DFT results

Crystal; Space group; System; Method; Remark; Result
Al3 As1 N1 P1 (11-20); P3m1; 5.5 Å thick film; HSEsol; -; E_vac − E_VBM 5.75 eV
ordered Al0.25In0.75P; P-43m; neutral Al vacancy, 32-atom simulation cell, with respect to the elemental phases; DFT (PBEsol); doubtful: it includes the strain energy of another functional's geometry; defect formation enthalpy ΔHf 5.12 eV
Co1 Cu1 Sn2 (10-10); P-3m1; 6.9 Å thick film; PET-OMat-S (machine-learned potential); -; specific surface energy 0.93 J/m^2
Mo2 Nb1 S8 W1; P1; neutral S vacancy (site 1 of 8), 24-atom simulation cell, with respect to the elemental phases; PBE+D3(BJ); doubtful: it relaxed to a cell whose proportions differ from the given one's by over 8%; defect formation enthalpy ΔHf 3.63 eV
Al4PAs3; Cm; (010) surface, 4.0 Å film; DFT (PBEsol); -; specific surface energy 0.68 J/m^2
Zn3SSe2; Cmc21; (100) surface, 11.7 Å film; HSE06@PBE; -; calculated direct gap Eg,dir 3.193 eV
Be3 Cd1 S1 Se3; R3m; substitutional Sb impurity at the S site, 1 in every 4 substituted; r2SCAN meta-GGA; -; "calculated largest energy gap near the Fermi level 1.724 eV; calculated highest occupied to lowest unoccupied eigenvalue gap 0.417 eV"
Cu2 Ni3; I4/mmm; -; DFT (PBEsol); -; calculated bandgap 0.00 eV